r²SCAN predicts that mu-Ni₇Ta₆ (remark: with spin-orbit coupling) has an energy above the convex hull of competing phases of 43 meV atom⁻¹.
r²SCAN predicts that BiScO3 (R3c) (remark: with spin-orbit coupling) has an energy above the convex hull of competing phases of 32 meV atom⁻¹.